DFT results

Cs2PuCl6 (P-3m1), +2.4% biaxial strain in the (11-20) plane | PBEsol | min. optical phonon freq. at Γ (imag. as negative): 31.79 cm-1
CsKSb2SSe3 (P1) | r²SCAN | min. optical phonon freq. at Γ (imag. as negative): 24.81 cm-1 | average ε∞: 5.080 | n_avg (long-wavelength limit, mean over directions): 2.254